| compound | space group | case | theory | remark | result |
|---|---|---|---|---|---|
| Al8SbAs7 | F-43m | interstitial N, an ordered alloy | DFT-r2SCAN | the spin is unsure; a lower state may be missing | unpaired electron number in the q = +1 state 0.0; unpaired electron number in the q = 0 state 1; unpaired electron number in the q = -3 state 0.0; on-site magnetic moment of N in the 0 charge state, integrated over the PAW sphere 0.04 μ_B |
| Ruddlesden-Popper Sr5Ti4O13 with 2 Sn for Ti in 2 formula units | - | lowest arrangement found, stress-free, space group Aea2, the ideal Ruddlesden-Popper cell's axes a ≤ b | PBEsol on r²SCAN+rVV10 geometries | this method missed its lab check; its symmetry isn't settled | ε∞,aa 5.37; high-frequency relative permittivity ε∞ in the b direction 5.37; ε∞ (E ∥ c) 5.18 |